Computed values

At the HSE06 on r2SCAN+rVV10 geometries level, a Pca2_1 ZrO2 (100) slab in vacuum (6 cation layers) (P ∥ c, 3 H2O(ads) per face, 26 Å² cell) (remark: the same calculation in r2SCAN+rVV10 missed its lab check; the bare film is only metastable) shows an energy change from the bare film (per H2O taken up, negative if favorable) of -0.899 eV.